Calculated properties

* HfSi3O8 (space group P2/m), N substituting for O (site 2 of 4), 12.5% N: GGA-PBE a-axis length 4.386 Å, b-axis lattice constant 2.845 Å, c-axis length 9.018 Å, ⟨dNN⟩ (dopant site, 3-fold coordination) 2.011 Å, change in average atomic volume 1.153 %